Computed values

a shorted capacitor of tetragonal (P42/nmc) HfO2 (100) between Ta-ended TaN(111) electrodes, 8 cation planes thick, clamped to the polar phase's lattice, pseudocubic indices, fourfold axis in the plane along the polar phase's long axis, rock-salt TaN strained to fit the film, abrupt single-domain model by LDA on r2SCAN+rVV10 geometries (remark: not checked against measurements; an electrode reconstructed) => out-of-plane electric field strength in the film 0.0 MV/cm
Mo(110)/wz-Al0.67Sc0.33N(0001)/Mo(110) heterostructure under short-circuit conditions, 8 cation planes thick, ordered alloy with zigzag chains of the rarer cation, bcc Mo strained to fit the film, abrupt single-domain model, with Al in place of the metal of the electrode's first plane at its top interface, polarized toward the top interface by PBEsol on r2SCAN+rVV10 geometries (remark: not checked against measurements; an electrode reconstructed) => internal electric field along the film normal (positive along the polarization) 1.5 MV/cm